Simulation summary

[hybrid DFT (HSE06)] O vacancy complexed with added fluorine near the interface of an Al2O3 film with its Si(001) substrate, 0.2 Å into the amorphous Al2O3 from interface 1, the upper (001) face of Si against Al2O3 (remark: one site in one model; not checked against measurements): binding energy (positive if bound) relative to interstitial F 7.1 Å into the amorphous Al2O3 (Fermi level at the VBM of Si) = 0.80 eV, binding energy (positive if bound) relative to interstitial F 7.1 Å into the amorphous Al2O3 (Fermi level at mid-gap of Si) = -0.33 eV, binding energy (positive if bound) relative to interstitial F 7.1 Å into the amorphous Al2O3 (Fermi level at the CBM of Si) = -0.66 eV